Computed values

PET-MAD-S 1.6 (machine-learned potential) predicts that delta′-NbN (P63/mmc) (+1.6% uniaxial strain along [0001]) has a lowest Γ-point phonon frequency excluding acoustic modes (imaginary reported as negative) of 175.8 cm⁻¹.
PET-OMAD-S (machine-learned potential) gives Hf1 Os1 Si1 (#189) a cell volume per atom of 15.4 Å^3/atom.
r2SCAN predicts that Ge2 O4 S2 Sn1 (#1) has a formation enthalpy of -1.23 eV atom⁻¹.
When N1 Zr1 (Fm-3m) is measured, the bulk modulus is 248 GPa. PBE predicts that N1 Zr1 (#194) has a bulk modulus K of 242 GPa.
Measurements on PtFe (ordered PtFe, P4/mmm) at ambient pressure find a = 2.719, c = 3.722 Å (small tetragonal cell). Measurements on PtFe (tetraferroplatinum, tetragonal, P4/mmm) at ambient pressure find a density of 15.16 g/cm³. PBEsol gives L10 PtFe (P4/mmm) (at 3 GPa) an a-axis lattice constant of 3.158 Å, a unit-cell edge length c of 2.686 Å, a crystal density of 15.56 g cm⁻³, an average nearest-neighbor distance of 2.606 Å, a shortest Fe–neighbor distance in the first coordination shell of 2.606 Å and a maximum first-shell bond length around iron of 2.686 Å.
SCAN predicts that Hf2 Ru3 Si3 V1 (#38) has an electronic DOS in a window of about ±0.2 eV centered on the Fermi energy of 0.453 states/eV per atom, a spin polarization near E_F of 26.64 % and a largest local magnetic moment (spin contribution) of 1.497 μ_B.
PBEsol gives Bi1 O3 Ti1 (#160) a formation enthalpy of -2.11 eV atom⁻¹.
MACE-MPA-0 (machine-learned potential) gives As1 Ga2 Sb1 (#156) (remark: without LO-TO splitting) a top zone-centre optical mode of 228 cm⁻¹.